First-principles data

* GaCo₅Mn₆ in #65, (010) facet, 18.1 Å film: r2SCAN net moment 2.38 μB per atom
* Y8P3S4 in C2/m, neutral P vacancy (site 1 of 2), 30-atom cell, from the pure elements: PET-MAD-S 1.6 (machine-learned potential) defect formation energy 4.02 eV
* WNb₂CN₂ in #187, fluorine-for-nitrogen substitution (FN), 1 in 8: PBEsol substitution energy 2.00 eV
* SnIrCa in #129: r2SCAN lattice constant a 4.430 Å, lattice constant c 7.097 Å, density 8.368 g/cm³, mean distance to the nearest neighbour 2.827 Å, shortest distance between two atoms 2.689 Å